DFT results

When intermetallic Nb2Al in I4/mmm is calculated with HSEsol+SOC, the V/N is 17.0 A^3/atom.